Calculated properties

LDA gives AlSiTe (R-3m) an electron effective mass of 0.44 m_e.